Calculations on a surface O atom (bonded to 5 Mg, and to Ti of the adsorbate; 0.2 Å above the adsorbate-free surface's top heavy atom) beside intact adsorbed Ti(OiPr)4 on clean MgO(100) surface (surface concentration Γ = 0.57 nm⁻²) with r2SCAN+rVV10 yield a minimum O–Mg bond length of 2.24 angstrom, a d_max(O–Mg) of 2.36 angstrom and an O–Ti(ads) bond length of 1.83 angstrom.